GeSi4C2 (space group Cm), Sn substituting for Si (site 5 of 8), 1 in 24
functional: AM05
electronic DOS in a window of about ±0.4 eV centered on the Fermi energy: 0.201 states/eV per atom